Computed values

With r2SCAN, we obtain for an In atom (bonded to 5 O; 3.82 Å from the defect) at an O vacancy (charge 0; the missing O was bonded to 1 In, 1 Ga and 2 Zn; nearest metals Ga at 1.5 Å, Zn at 1.5 Å, In at 2.2 Å, Zn at 2.5 Å and Zn at 3.6 Å) in amorphous InGaZnO4 (cooled at 3 K/ps) (remark: such values missed their lab check, which had only other elements; a learned potential made the glass) a ¹¹⁵In quadrupolar coupling constant C_Q of -110 MHz and an electric field gradient asymmetry parameter of 0.87.